Calculated properties

[r2SCAN] amorphous InGaZnO₄ quenched at 3 K/ps, Zn atom (neighbours O at 1.91, 1.96 and 2.11 Å; H at 1.56 Å; nearest metal Ga at 2.88 Å; 1.56 Å from the defect) at an O vacancy holding one H (charge -1; as H on metal; the missing O was bonded to 1 In, 1 Ga and 1 Zn; nearest metals Ga at 1.6 Å, In at 1.9 Å, Zn at 1.9 Å, Ga at 3.2 Å and In at 3.5 Å) (remark: such values missed their lab check; a learned potential made the glass; metals trap two of the electrons, and in HSE06 such forms are almost never as stable as charge +1; includes a lasting rearrangement of the glass; the sign means little, as η is near 1): nuclear quadrupole coupling constant C_Q of ⁶⁷Zn = -30.1 MHz, electric-field-gradient (EFG) asymmetry η = 0.96
[r2SCAN+rVV10] layered hexagonal AlN co-doped with 16.7 cat% Ca and 16.7 cat% Si, held flat, pinned to the wurtzite polymorph's (0001) surface mesh, biaxial in-plane strain of -1%, cation disorder from a single Al₃₂Ca₈Si₈N₄₈ SQS (remark: not checked against measurements): film energy relative to the wurtzite-type film = 536.4 meV per formula unit
[r2SCAN+rVV10 on rescaled r2SCAN geometries] Ta₄N₅ (I4/m, #87), fluorine interstitial, ground-state configuration, F adjacent to 6 N and 3 Ta, F₂ gas as the F reservoir (remark: not checked against measurements): energy of solution ΔE_sol (ZPE not included) = -0.13 eV, dissolution energy with r2SCAN zero-point correction = -0.09 eV
[RPBE//r2SCAN+rVV10] initially unpassivated GaAs(110) with fluorine adsorbed to an areal density of 11.8 atoms/nm², removal of one surface atom as AsF3(g), 1.35 nm² surface cell (remark: not checked against measurements; a rebuilt layer, which a real surface needn't reach; an upper bound): energy of removal at the most favourable site found, using surface ligands where any are needed = 1.75 eV
[HSE06 on r2SCAN+rVV10 geometries] magnesium- and zirconium-codoped wurtzite GaN, with 16.7% and 16.7% of cation sites occupied, respectively, Ga₃₂Mg₈Zr₈N₄₈ SQS (one configuration), (0001) film strained biaxially by -2%, homogeneous +P to -P or reverse switching through the layered hexagonal structure: computed VBM–CBM gap (at the transition state) = 2.75 eV
[transition-state theory on RPBE with r2SCAN+rVV10's prefactor] single adatom of W at a step of type A (square microfacet) on Os(0001) (remark: the same calculation in r2SCAN+rVV10 missed its lab check on barriers): intralayer hop rate per path on the terrace, 25 °C = 1.9 s⁻¹, intralayer hop rate per path on the terrace, 100 °C = 520 s⁻¹, intralayer hop rate per path on the terrace, 250 °C = 310000 s⁻¹, intralayer hop rate per path on the terrace, 400 °C = 1.1e+07 s⁻¹
[HSE06 ΔSCF on r2SCAN geometries] amorphous mixed oxide of indium, gallium and zinc in the atomic proportions 3:2:1, Ga atom (with a share of the trapped electrons; neighbours O at 1.85, 1.89 and 2.02 Å; nearest metal In at 2.63 Å; 1.53 Å from the defect) at an O vacancy (charge 0; the missing O was bonded to 1 In and 2 Ga; nearest metals Ga at 1.5 Å, In at 1.9 Å, Ga at 2.2 Å, Ga at 3.4 Å and Ga at 3.5 Å) (remark: not checked against measurements; a learned potential made the glass): Ga 2p binding energy relative to the average for gallium in the defect-free film = -0.64 eV
[r2SCAN] wurtzite AlN with Mg on 16.7% of the cation sites and Zr on 16.7% of the cation sites, (0001) film at -3% biaxial strain, one quasi-random Al32Mg8Zr8N48 cell, uniform polarization reversal through the layered hexagonal structure (remark: not checked against measurements): polarisation switching barrier = 478.6 meV per formula unit, energy difference between the reversed and initial states at fixed dopant positions = -5.0 meV per formula unit, spontaneous polarisation along c, taken as half the switched charge = 132.5 μC cm⁻²
[r2SCAN with HSE06 band edges] luzonite-type Ga₀.₇₅Al₀.₂₅As, substitutional barium impurity at the aluminum site, ordered alloy (remark: this method missed its lab check): charge-state transition level (+1/0) referenced to the VBM = 0.30 eV, charge-state transition level (+1/0) under the CBM = 1.37 eV, charge-state transition level (0/-1) referenced to the VBM = 0.76 eV, charge-state transition level (0/-1) under the CBM = 0.91 eV
[harmonic transition-state theory on optB88-vdW//rev-vdW-DF2] reaction Al(CH3)2Cl* → Al(CH3)Cl* + CH3* on Al/Sc-terminated Al3Sc(111) precovered with 2.5 (MeCp) per nm², surface cell area 2.03 nm² (remark: the same calculation in rev-vdW-DF2 missed its lab check on clean surfaces' barriers; the surface itself rearranges; the layer rearranges into a higher form than its reference, and a lower one may exist; may include a further rebuilding of the surface; any barrier to entering the layer is left out; may be too fast, as any rise to the separated fragments isn't counted): log10 of the reactive sticking coefficient at 300 °C, neglecting site blocking by the layer = -3.3
[HISS + one-dimensional multiphonon theory with HSE06 coupling] zinc-blende ZnS (F4̄3m, #216), substitutional nitrogen impurity at the sulfur site, spin-polarized, total moment 1 μB at charge state 0 and 0 μB at charge state -1 (remark: one vibration describes it poorly; from an extrapolated curve; near or past the s-wave limit, so it only shows fast capture; such values missed their lab check badly, and real capture can be far faster): direct multiphonon-emission cross section for valence-band hole capture at 300 K, q = -1 = 1.3e-12 cm²
[CCSD(T)//ωB97X-D3(BJ)] gas-phase reaction e + ZrCl₄(NH₃) → ZrCl₃(NH₃) + Cl⁺ + 2e (remark: not checked against measurements): thermodynamic threshold (T = 0 K) = 17.69 eV